We ran DFT-r2SCAN on Eu2PdSi3 (space group No. 191) and found that its ⟨q_Bader⟩(Eu) is 1.38 e, its ⟨q_Bader⟩(Pd) is -1.07 e and its ⟨q_Bader⟩(Si) is -0.56 e.

We ran r²SCAN+U on CrO8P2Ti (space group No. 1) and found that its ⟨q_Bader⟩(Cr) is 1.73 e, its ⟨q_Bader⟩(Ti) is 2.38 e, its ⟨q_Bader⟩(P) is 3.91 e and its ⟨q_Bader⟩(O) is -1.49 e.

When Ba2CeLi2Se5 (space group No. 12) is calculated with r²SCAN+rVV10, the ⟨q_Bader⟩(Li) is 0.87 e, the ⟨q_Bader⟩(Ba) is 1.46 e, the ⟨q_Bader⟩(Ce) is 1.84 e and the ⟨q_Bader⟩(Se) is -1.30 e.

We ran DFT-r2SCAN on Al4Co3Ti8 (space group No. 115) and found that its ⟨q_Bader⟩(Ti) is 0.73 e, its ⟨q_Bader⟩(Co) is -2.10 e and its ⟨q_Bader⟩(Al) is 0.11 e.

When Al3Ge2Hf3Ir (space group No. 189) is calculated with DFT-r2SCAN, the ⟨q_Bader⟩(Hf) is 1.44 e, the ⟨q_Bader⟩(Ir) is -4.42 e, the ⟨q_Bader⟩(Al) is 1.67 e and the ⟨q_Bader⟩(Ge) is -2.45 e.

We ran DFT-r2SCAN on MnPt12Y3 (space group No. 123) and found that its ⟨q_Bader⟩(Y) is 1.80 e, its ⟨q_Bader⟩(Mn) is 1.12 e and its ⟨q_Bader⟩(Pt) is -0.54 e.

We ran DFT-r2SCAN on Co3Ti5 (space group No. 123) and found that its ⟨q_Bader⟩(Ti) is 0.90 e and its ⟨q_Bader⟩(Co) is -1.40 e.

We ran r²SCAN+rVV10 on BiNi2Te3 (space group R-3m) and found that its ⟨q_Bader⟩(Bi) is 0.37 e, its ⟨q_Bader⟩(Ni) is -0.05 e and its ⟨q_Bader⟩(Te) is -0.09 e.

We ran r²SCAN+rVV10 on Ba3In2Se6 (space group C2/c) and found that its ⟨q_Bader⟩(Ba) is 1.49 e, its ⟨q_Bader⟩(In) is 1.09 e and its ⟨q_Bader⟩(Se) is -1.11 e.

When Ba3B6O11F2 (space group P21) is calculated with DFT-r2SCAN, the ⟨q_Bader⟩(Ba) is 1.69 e, the ⟨q_Bader⟩(B) is 2.43 e, the ⟨q_Bader⟩(O) is -1.63 e and the ⟨q_Bader⟩(F) is -0.85 e.

When BeCl3H4N (space group No. 1) is calculated with r²SCAN+rVV10, the ⟨q_Bader⟩(N) is -1.14 e, the ⟨q_Bader⟩(H) is 0.49 e, the ⟨q_Bader⟩(Be) is 1.72 e and the ⟨q_Bader⟩(Cl) is -0.85 e.

We ran r²SCAN+rVV10 on Cu2Te2Y5 (space group No. 64) and found that its ⟨q_Bader⟩(Y) is 1.51 e, its ⟨q_Bader⟩(Cu) is -2.19 e and its ⟨q_Bader⟩(Te) is -1.59 e.

When Hf3Zr2In2 (space group C2/m) is calculated with DFT-r2SCAN, the ⟨q_Bader⟩(Hf) is 0.32 e, the ⟨q_Bader⟩(Zr) is 0.72 e and the ⟨q_Bader⟩(In) is -1.19 e.

When AlU (space group No. 51) is calculated with DFT-r2SCAN, the ⟨q_Bader⟩(U) is 0.03 e and the ⟨q_Bader⟩(Al) is -0.03 e.

We ran DFT-r2SCAN on B2Co5Mg2Ti (space group No. 127) and found that its ⟨q_Bader⟩(Mg) is 1.62 e, its ⟨q_Bader⟩(Ti) is 1.28 e, its ⟨q_Bader⟩(Co) is -0.70 e and its ⟨q_Bader⟩(B) is -0.51 e.

We ran DFT-r2SCAN on MgMn3Pd12 (space group No. 123) and found that its ⟨q_Bader⟩(Mg) is 1.62 e, its ⟨q_Bader⟩(Mn) is 0.97 e and its ⟨q_Bader⟩(Pd) is -0.38 e.